- NiMnAl2O6 (nickel manganese aluminum oxide) (space group R3, rhombohedral): r2SCAN+U ρ_calc 4.88 g/cm³, energy relative to the most stable decomposition products 32 meV per atom
- CsTlP2S6 (space group C2, monoclinic): r2SCAN+rVV10 theoretical Eg^dir 2.47 eV